First-principles data

When zinc replacing copper (Zn_Cu) in RuNi2Cu (space group #8) (1 of 9 replaced) is calculated with r2SCAN (remark: doubtful), the total magnetization of the cell is 18.02 μ_B.

When hafnium replacing zinc (Hf_Zn) in ZnTe (zinc telluride) (space group #216) (1 of 16 replaced) is calculated with WC (remark: doubtful: the moment doesn't fit the electron count, so bands are partly filled on this k-mesh), the total magnetization of the cell is 1.75 μ_B and the maximum spin magnetic moment on a single atom is 1.239 μ_B.

We ran SCAN on carbon replacing nitrogen (C_N) (site 2 of 6) in ScAl2N3 (space group #8) (16.7% C doping) (remark: doubtful) and found that its total magnetization of the cell is 0.250 μ_B and its maximum spin magnetic moment on a single atom is 0.075 μ_B.

We ran rVV10 on neutral lithium in an interstitial position (Li_i) in BSeS (space group #2) (36-atom simulation cell) and found that its total magnetization of the cell is 1 μ_B and its maximum spin magnetic moment on a single atom is 0.185 μ_B.

When nickel replacing mercury (Ni_Hg) in zinc blende mercury selenide (1 of 16 replaced) is calculated with r2SCAN, the total magnetization of the cell is 2.074 μ_B and the maximum spin magnetic moment on a single atom is 1.256 μ_B.

We ran vdW-DF-cx on selenium replacing oxygen (Se_O) (site 3 of 4) in Ba2VO4 (space group #14) (1 of 16 replaced) and found that its total magnetization of the cell is 4 μ_B and its maximum spin magnetic moment on a single atom is 0.971 μ_B.

When zirconium replacing silver (Zr_Ag) in chalcopyrite silver gallium selenide (1 of 8 replaced) is calculated with LDA (remark: doubtful: the moment doesn't fit the electron count, so bands are partly filled on this k-mesh), the total magnetization of the cell is 1.76 μ_B and the maximum spin magnetic moment on a single atom is 1.030 μ_B.

We ran PBEsol on Fe substituting for Mg in MgAuF5 (space group P-1) (1 in 4) and found that its total magnetization of the cell is 4 μ_B and its maximum spin magnetic moment on a single atom is 3.678 μ_B.

We ran rSCAN on antimony replacing boron (Sb_B) in Mg3BN3 (magnesium boron nitride) (space group #123) (1 of 8 replaced) (remark: doubtful: the moment doesn't fit the electron count, so bands are partly filled on this k-mesh) and found that its total magnetization of the cell is 0.942 μ_B and its maximum spin magnetic moment on a single atom is 0.163 μ_B.

We ran r2SCAN-L on Nb substituting for Hf in Sr2HfSnO6 (space group P21/c) (1 in 4) and found that its total magnetization of the cell is 1 μ_B and its maximum spin magnetic moment on a single atom is 0.739 μ_B.

We ran WC on silicon replacing oxygen (Si_O) in spinel magnesium orthogermanate (1 of 32 replaced) and found that its total magnetization of the cell is 2 μ_B and its maximum spin magnetic moment on a single atom is 1.128 μ_B.

When Ir substituting for W in BaWO4 (space group C2/c) (1 in 4) is calculated with PBEsol, the total magnetization of the cell is 1 μ_B and the maximum spin magnetic moment on a single atom is 0.364 μ_B.

When a neutral lithium monovacancy (V_Li) in Cs2LiPO4 (space group #36) (32-atom simulation cell) is calculated with PBEsol+D3(BJ), the total magnetization of the cell is 1 μ_B and the maximum spin magnetic moment on a single atom is 0.183 μ_B.

We ran r2SCAN on Sr substituting for K (9-fold site) in K3Ni2F7 (space group I4/mmm) (1 in 6) (remark: not the ground state) and found that its total magnetization of the cell is 7 μ_B and its maximum spin magnetic moment on a single atom is 1.618 μ_B.

When cerium replacing europium (Ce_Eu) in EuCuOSe (space group #129) (1 of 8 replaced) is calculated with HSE06, the total magnetization of the cell is 43 μ_B and the maximum spin magnetic moment on a single atom is 6.012 μ_B.

We ran PBEsol on a neutral aluminum monovacancy (V_Al) in zinc blende aluminum arsenide (space group #216) (54-atom simulation cell) (remark: doubtful: the moment doesn't fit the electron count, so bands are partly filled on this k-mesh) and found that its total magnetization of the cell is 1.25 μ_B and its maximum spin magnetic moment on a single atom is 0.091 μ_B.

We ran r2SCAN on carbon replacing nitrogen (C_N) in K2NiPbN6O12 (space group #202) (1 of 12 replaced) and found that its total magnetization of the cell is 3 μ_B and its maximum spin magnetic moment on a single atom is 1.514 μ_B.

We ran mBJ on a neutral vanadium monovacancy (v_V) in HfV2WO10 (space group #75) (28-atom simulation cell) and found that its total magnetization of the cell is 1 μ_B and its maximum spin magnetic moment on a single atom is 0.253 μ_B.

We ran PBEsol on a neutral nitrogen-on-carbon antisite defect (N_C) (site 1 of 2) in K3ReC4N4O2 (space group #2) (28-atom simulation cell) and found that its total magnetization of the cell is 1 μ_B.

We ran r2SCAN on tin replacing tantalum (Sn_Ta) in rhombohedral Ba2BiTaO6 (1 of 4 replaced) (remark: doubtful) and found that its total magnetization of the cell is 1 μ_B.

When a neutral Te-on-I antisite in Rb2TeBr4I2 (space group I4/m) (36-atom cell) is calculated with r2SCAN, the total magnetization of the cell is 1 μ_B and the maximum spin magnetic moment on a single atom is 0.546 μ_B.

When the neutral fluorine self-interstitial (F_i) in Rb2OsF2Cl4 (space group #12) (36-atom simulation cell) is calculated with PBEsol, the total magnetization of the cell is 9 μ_B and the maximum spin magnetic moment on a single atom is 1.169 μ_B.

When Sn substituting for Sb in RaSb2O6 (space group P-31m) (1 in 12) is calculated with LMBJ, the total magnetization of the cell is 1 μ_B and the maximum spin magnetic moment on a single atom is 0.164 μ_B.

We ran r2SCAN on fluorine replacing oxygen (F_O) (2-fold site) in RbIO3 (rubidium iodate) (space group #31) (1 of 24 replaced) and found that its total magnetization of the cell is 1 μ_B and its maximum spin magnetic moment on a single atom is 0.154 μ_B.

When a neutral magnesium monovacancy (V_Mg) (site 1 of 4) in CdMg4ZnO6 (space group #8) (36-atom simulation cell) is calculated with PBEsol, the total magnetization of the cell is 2 μ_B and the maximum spin magnetic moment on a single atom is 0.304 μ_B.

When a neutral tantalum monovacancy (V_Ta) in SrTa2O6 (strontium metatantalate) (space group #123) (36-atom simulation cell) is calculated with r2SCAN, the total magnetization of the cell is 1 μ_B and the maximum spin magnetic moment on a single atom is 0.294 μ_B.

We ran PBEsol on Hf substituting for Nb in KNbO3 (space group Fd-3m) (1 in 8) (remark: doubtful: the moment doesn't fit the electron count, so bands are partly filled on this k-mesh) and found that its total magnetization of the cell is 0.806 μ_B and its maximum spin magnetic moment on a single atom is 0.047 μ_B.

When sodium replacing molybdenum (Na_Mo) in MgMoN2 (space group #194) (1 of 8 replaced) is calculated with r2SCAN (remark: doubtful: the moment doesn't fit the electron count, so bands are partly filled on this k-mesh), the total magnetization of the cell is 1.344 μ_B and the maximum spin magnetic moment on a single atom is 0.235 μ_B.

We ran r2SCAN on gold replacing gallium (Au_Ga) in corundum-type gallium oxide (1 of 16 replaced) and found that its total magnetization of the cell is 2 μ_B and its maximum spin magnetic moment on a single atom is 0.905 μ_B.

When iron replacing indium (Fe_In) in InSiTe3 (space group #162) (1 of 6 replaced) is calculated with r2SCAN+rVV10, the total magnetization of the cell is 5 μ_B and the maximum spin magnetic moment on a single atom is 3.756 μ_B.

When chlorine replacing selenium (Cl_Se) (site 1 of 5) in Zn6Se5Te (space group #156) (20% Cl doping) is calculated with r2SCAN (remark: doubtful: the moment doesn't fit the electron count, so bands are partly filled on this k-mesh), the total magnetization of the cell is 0.637 μ_B and the maximum spin magnetic moment on a single atom is 0.208 μ_B.

We ran PBEsol+D3(BJ) on antimony replacing sulfur (Sb_S) in KHS (potassium hydrosulfide) (space group #63) (1 of 8 replaced) and found that its total magnetization of the cell is 1 μ_B and its maximum spin magnetic moment on a single atom is 0.306 μ_B.